We ran SevenNet-0+D3(BJ) (machine-learned potential) on 3R-MoSSe in R3m (+1% biaxial strain in the (0001) plane) and found that its ΔE vs. the undeformed cell is 2.480 meV/atom and its mean in-plane stress σ∥ (positive = tensile) is 2.134 GPa.
When ScZnInO4 in R3m (biaxial ε∥ = +0.5%, (0001) plane) is calculated with PET-OMat-S (machine-learned potential), the ΔE vs. the undeformed cell is 0.642 meV/atom and the mean in-plane stress σ∥ (positive = tensile) is 1.506 GPa.
When AlInGa6Sb8 in F-43m (biaxial ε∥ = +2%, (110) plane) is calculated with PBE, the ΔE vs. the undeformed cell is 6.711 meV/atom and the mean in-plane stress σ∥ (positive = tensile) is 1.786 GPa.
We ran CHGNet 0.3.0 (machine-learned potential) on chalcopyrite CuInS2 in I-42d (uniaxial strain ∥ [110]: +0.75%) and found that its ΔE vs. the undeformed cell is 0.103 meV/atom and its σ_uniaxial (tensile > 0) is 0.178 GPa.
When MnCoNi in P3m1 ((0001) biaxial strain, ε∥ = +3%, ε⊥ = 0) is calculated with MACE-MPA-0 (machine-learned potential), the ΔE vs. the undeformed cell is 17.88 meV/atom and the mean in-plane stress σ∥ (positive = tensile) is 7.580 GPa.
When Fe8Co7Ni in P4/mmm (biaxial ε∥ = -1%, (001) plane) is calculated with EAM (force field), the ΔE vs. the undeformed cell is 0.818 meV/atom and the mean in-plane stress σ∥ (positive = tensile) is -1.146 GPa.
We ran PBEsol on Co11Pd3 in P3m1 (+2.4% biaxial strain in the (0001) plane) (remark: doubtful) and found that its ΔE vs. the undeformed cell is 17.55 meV/atom.
When BiIn3O6 in R3 (biaxial ε∥ = +2.4%, (11-20) plane) is calculated with PBE, the ΔE vs. the undeformed cell is 8.353 meV/atom and the mean in-plane stress σ∥ (positive = tensile) is 4.038 GPa.
When In4PAsSb2 in P3m1 (-0.75% biaxial strain in the (0001) plane) is calculated with PBEsol, the ΔE vs. the undeformed cell is 1.504 meV/atom and the mean in-plane stress σ∥ (positive = tensile) is -0.804 GPa.
We ran PET-OMAD-S (machine-learned potential) on AlSbO4 in P3121 ((0001) biaxial strain, ε∥ = +3%, ε⊥ = 0) and found that its ΔE vs. the undeformed cell is 3.627 meV/atom and its mean in-plane stress σ∥ (positive = tensile) is 1.212 GPa.
When a sheet of Hf4PtS8TeSe (biaxial strain ε∥ = +1.5%) is calculated with PBE, the ΔE vs. the undeformed cell is 4.150 meV/atom and the average in-plane stress (tensile positive) is 1.123 N/m.
We ran MACE-MPA-0 (machine-learned potential) on ZrTiSi2 in Pmn21 (biaxial ε∥ = -0.5%, (001) plane) and found that its ΔE vs. the undeformed cell is 0.865 meV/atom and its mean in-plane stress σ∥ (positive = tensile) is -1.703 GPa.
When alpha-LiAlO2 (biaxial ε∥ = -1.2%, (0001) plane) is calculated with rSCAN, the ΔE vs. the undeformed cell is 4.276 meV/atom and the mean in-plane stress σ∥ (positive = tensile) is -6.790 GPa.
We ran PBEsol on a sheet of Hf2Ti2S4TeSe3 (+1.5% uniaxial strain along the shortest lattice vector) and found that its ΔE vs. the undeformed cell is 1.612 meV/atom and its uniaxial membrane stress (negative in compression) is 1.004 N/m.
When In3PSb2 in Imm2 (uniaxial strain ∥ [100]: -1.5%) is calculated with revPBE+D3, the ΔE vs. the undeformed cell is 1.337 meV/atom and the σ_uniaxial (tensile > 0) is -0.960 GPa.
We ran MACE-MPA-0 (machine-learned potential) on TaNbMo2P4 in Amm2 (biaxial ε∥ = +3%, (001) plane) and found that its ΔE vs. the undeformed cell is 32.20 meV/atom and its mean in-plane stress σ∥ (positive = tensile) is 10.90 GPa.